Calculated properties

HSE06 on r2SCAN geometries gives an O atom (bonded to 2 In and 1 Zn at 1.90 to 2.13 Å) in a-InGaZnO4 (cooling rate 270 K/ps) (quenched, defect-free, sample ID 4) (remark: such values missed their lab check; a learned potential made the glass) a ¹⁷O quadrupole coupling constant (C_Q) of 4.28 MHz. transition-state theory on optB88-vdW//r2SCAN+rVV10 gives dicarbonyl(cyclopentadienyl)cobalt adsorbed on a full inhibitor layer of bis(dimethylamino)dimethylsilane (bound by SiMe2(NMe2)2 → SiC6H17N2* + ½ H2; 1.9 per nm²), less one molecule per cell, on pristine Ru(0001) (lateral cell area 1.57 nm², under 10 Pa of gas) (remark: not checked against measurements; with estimated vibrations) a common logarithm of the fraction of sites occupied by the intact molecule at equilibrium at 250 °C, disregarding reactions of 0.0.